{"compound": "Sn₄Ni₂Co(110)", "space_group": "C2/m", "system": "11.3 Å thick film", "method": "r2SCAN", "average distance from each atom to its closest neighbor [Å]": 2.516, "slab thickness between the outermost nuclei [Å]": 10.63, "closest atom–atom distance [Å]": 2.481}
{"compound": "AuBa₂N", "space_group": "R3̄m", "method": "HSE06", "theoretical band gap Eg [eV]": 1.20}
{"compound": "orthorhombic perovskite ZrSrO₃", "space_group": "Pnma", "system": "P dopant on an O site (PO) (site 2 of 2), 1 out of 24", "method": "ωB97X", "remark": "doubtful", "theoretical largest spacing between adjacent energy levels near the Fermi level [eV]": 6.658}
{"compound": "BiCdRbBrCl₅", "space_group": "P1", "method": "HSE06", "mass per unit volume [g cm⁻³]": 3.489, "average distance from each atom to its closest neighbor [Å]": 2.754, "lattice parameter along the a axis [Å]": 7.009, "lattice parameter b [Å]": 7.093, "length of lattice vector c [Å]": 7.315, "average bond length from Br to its 2 closest atoms [Å]": 2.823}
{"compound": "AlNiP", "system": "(110)-oriented film, ca. 12 Å thick, in the ordered crystal's own setting, outermost Al sites occupied by Ga", "method": "HSE06", "theoretical band gap Eg [eV]": 0.00}
{"compound": "AlCsSe₂(001)", "space_group": "C2/c", "system": "22.2 Å thick film", "method": "HSE06", "average distance from each atom to its closest neighbor [Å]": 2.715, "slab thickness between the outermost nuclei [Å]": 21.29, "closest atom–atom distance [Å]": 2.212}
{"compound": "ordered In₀.₂₅Al₀.₇₅P₀.₅As₀.₅", "space_group": "P4̄m2", "system": "neutral As on the P site (AsP), pure-element reservoirs, 32-atom supercell", "method": "PBEsol", "formation energy [eV]": 0.24}
{"compound": "BiCoLa₃(100)", "space_group": "I4/mcm", "system": "11.2 Å thick film", "method": "WC", "DOS within ~0.2 eV of EF [states/eV per atom]": 0.836}
{"compound": "CoW(101̄0)", "space_group": "R3̄m", "system": "6.2 Å thick film", "method": "r2SCAN+rVV10", "DOS within ~0.2 eV of EF [states/eV per atom]": 0.916, "spin polarization near the Fermi level [%]": -17.31, "maximum local spin moment [Bohr magnetons]": 1.939}
{"compound": "SnIrU", "space_group": "P6̄2m", "method": "LDA", "DOS within ~0.2 eV of EF [states/eV per atom]": 1.951, "spin polarization near the Fermi level [%]": 87.54, "maximum local spin moment [Bohr magnetons]": 1.831}
{"compound": "NpI₃(0001)", "space_group": "P6₃/m", "system": "9.1 Å thick film", "method": "LDA", "remark": "not the ground state; doubtful: it includes the strain energy of another functional's geometry", "E_surf [J/m2]": 0.40}
{"compound": "TlBaAs", "space_group": "P3m1", "method": "PET-OMat-S (machine-learned potential)", "isotropic shear modulus μ (Hill approximation) [GPa]": 13.86, "Hill-averaged Young's modulus [GPa]": 35.60, "single-crystal elastic constant C11 [GPa]": 55.53, "single-crystal elastic constant C12 [GPa]": 20.28, "single-crystal elastic constant C13 [GPa]": 19.83, "single-crystal elastic constant C33 [GPa]": 29.23}
{"compound": "V6Ge2P", "space_group": "P31m", "system": "neutral O interstitial, 27-atom cell", "method": "r2SCAN", "DOS within ~0.4 eV of EF [states/eV per atom]": 0.718}
{"compound": "Sc2NbZn", "space_group": "P4/mmm", "system": "(110) surface, 8.7 Å film", "method": "N12", "DOS within ~0.2 eV of EF [states/eV per atom]": 1.222}
{"compound": "AgLiTl₂I₂Cl₂", "space_group": "Pmm2", "method": "PBEsol", "average ε∞": 5.210, "static refractive index n(0) averaged over directions": 2.283}
{"compound": "PtCo₈Nb₃", "space_group": "P3m1", "system": "Hf dopant on a Nb site (HfNb) (next to 12 Co, 1 Nb and 3 Pt), 1 out of 9", "method": "PBEsol", "remark": "not the ground state", "DOS within ~0.4 eV of EF [states/eV per atom]": 1.325, "spin polarization near the Fermi level [%]": -8.26, "net magnetic moment of the simulation cell (spin only) [Bohr magnetons]": 5.781, "maximum local spin moment [Bohr magnetons]": 0.755}